Computed values

r²SCAN gives RuRhMoW (#47) a resistivity at 300 K of 10.0 μΩ cm. r²SCAN gives Au₇Ni (#225) a resistivity at 300 K of 4.9 μΩ cm. r²SCAN predicts that Nb₅Ta₂Ti (#139) (using the TiTa₂W₅ cell parameters) has a resistivity at 300 K of 21.8 μΩ cm. r²SCAN gives trigonal BaSi2 (P-3m1) (-0.75% biaxial strain in the (11-20) plane) a resistivity at 300 K of 30.8 μΩ cm. GGA-PBEsol gives Zr6GaAl (P-6m2) a resistivity at 300 K of 63.0 μΩ cm. r²SCAN gives RhVTaTi (#216) a resistivity at 300 K of 22.2 μΩ cm. r²SCAN gives W₄TaNb (#65) a resistivity at 300 K of 4.1 μΩ cm. GGA-PBEsol predicts that Zn₂YCa (#225) has a resistivity at 300 K of 26.5 μΩ cm. r²SCAN gives Zr4C3O (Cmmm) a resistivity at 300 K of 17.6 μΩ cm. GGA-PBEsol predicts that PtAl4 (R-3m) has a resistivity at 300 K of 8.0 μΩ cm. GGA-PBEsol gives VTi₃CN₃ (#160) a resistivity at 300 K of 42.5 μΩ cm. GGA-PBEsol predicts that RhTi₂N (#166) has a resistivity at 300 K of 31.0 μΩ cm. r²SCAN gives TaHf₂CN (#160) a resistivity at 300 K of 25.4 μΩ cm. GGA-PBEsol gives SrCuSn (P4/nmm) a resistivity at 300 K of 33.2 μΩ cm. GGA-PBEsol predicts that Ru₂Sc₃Mg (#123) has a resistivity at 300 K of 12.5 μΩ cm. r²SCAN predicts that SiSn (#199) (remark: doubtful) has a resistivity at 300 K of 404.3 μΩ cm. r²SCAN predicts that ZnAgAu₂Ti₂Mg₂ (#115) has a resistivity at 300 K of 28.3 μΩ cm. r²SCAN predicts that SnAlTi₂ (#119) has a resistivity at 300 K of 26.4 μΩ cm. GGA-PBEsol predicts that CoIrRuNb (#47) has a resistivity at 300 K of 12.2 μΩ cm. GGA-PBEsol predicts that Ba4Cu (Pm-3m) (remark: doubtful) has a resistivity at 300 K of 76.2 μΩ cm. r²SCAN gives CuV₂C (#166) a resistivity at 300 K of 42.5 μΩ cm. r²SCAN gives GaInPdRu (#47) a resistivity at 300 K of 18.1 μΩ cm. r²SCAN predicts that SrAg5Ga (I-4m2) has a resistivity at 300 K of 25.5 μΩ cm. GGA-PBEsol predicts that Ta₂HfCN₂ (#71) has a resistivity at 300 K of 26.1 μΩ cm.